At the PBE level, beta-silicon nitride [P63/m] shows a computed band gap of 4.31 eV. Measurements on Si3N4 (amorphous) find a band gap of 5.0 eV (298 K).
According to WC, Ti2Nb2CoRu3 [Fmmm] has a DOS within ~0.4 eV of EF of 0.755 states/eV per atom, a spin polarization near the Fermi level of 14.19 % and a largest on-site spin moment of 1.397 Bohr magnetons.